DFT results

Mn2La2Se5 (Ima2)
functional: r2SCAN+rVV10
electron mass parallel to the b-axis: 0.58 m0
m_e* along a: 1.0 m0

ordered Ta1.5Nb0.5S3 (P6322)
functional: r2SCAN
electron mass m* in the basal (ab) plane: 1.5 m0
electron effective mass m_e* along the c direction: 0.66 m0

RbFrAs3 (Fmmm)
functional: r2SCAN+rVV10
electron effective mass m_e* along the c direction: 0.50 m0
m_e* along a: 0.52 m0
electron mass parallel to the b-axis: 0.74 m0

Cs2PbBr3Cl (Immm)
functional: r2SCAN+rVV10
electron mass parallel to the b-axis: 0.10 m0
m_e* along a: 0.88 m0
electron effective mass m_e* along the c direction: 46 m0